PbRb6F12 (space group R-3, #148) by r2SCAN meta-GGA → density of states at the Fermi energy 0.77 per eV per atom
tin(II) carbonate (space group Pnma, #62) by r2SCAN+rVV10 (remark: elastically unstable) → C44 -3.9 GPa, C55 11.2 GPa, C66 0.4 GPa
Ni3Ti2Mg (space group P4/mmm, #123) by r2SCAN meta-GGA → average imaginary part of the interband relative permittivity (800–2500 nm) 30
Ru2Rh3Pt (space group Cmcm), 99Ru Mössbauer spectrum by r2SCAN meta-GGA → mean IS (vs. metallic Ru) -0.05 mm/s
Ti3NbB4 (space group Pm) by r2SCAN meta-GGA (remark: metallic, and in good metals electrons carry most of the heat) → B/G 1.13, P-wave velocity V_P 9.64 km s⁻¹, transverse speed of sound 6.15 km s⁻¹, Debye velocity 6.76 km s⁻¹, Debye temperature 910 K, lower limit of lattice thermal conductivity 2.5 W/m-K
Au2CaGeSe2S2 (space group C2, #5) by r2SCAN+rVV10 → m_dh* 0.77 m_0, effective density of states at the valence band edge at 300 K 1.7e+19 cm⁻³, valence-band separation E_v1 − E_v2 0.67 eV
ZrU3Sb5 (space group P63/mcm, #193) by r2SCAN+rVV10 → density 10 g/cc
CuZn2IrO6 (space group P21/c) by r2SCAN+U → magnitude of m_s(Cu) with SOC 0.57 Bohr magnetons, magnitude of m_s(Ir) with SOC 0.84 Bohr magnetons, total spin magnetic moment with spin-orbit coupling 0.05 μB per formula unit
Am2BaSi2S8 (space group Cc, #9) by r2SCAN meta-GGA → principal component of the electric field gradient at the barium site 5.91 ×10²¹ V/m², Ba quadrupolar asymmetry parameter η_Q 0.22, size of the Ba NMR quadrupolar coupling C_Q 33.8 MHz, highest pure quadrupole resonance frequency of barium 17.0 MHz
YTi(PO4)2 (space group C2) by r2SCAN+U → effective mass of holes in the b direction 3.8 m_0, hole effective mass along the c axis 6.5 m_0
CuAgBaCl5 (space group C2/c, #15) by HSE06 hybrid DFT → computed E_g^dir 0.63 eV
Ni12Dy2P7 (space group P-6, #174) by r2SCAN meta-GGA → PDOS(E_F) of dysprosium 5d orbitals per eV per atom of Dy 0.40, PDOS(E_F) of nickel 3d orbitals per eV per atom of Ni 0.54, PDOS(E_F) of phosphorus 3p orbitals per eV per atom of P 0.28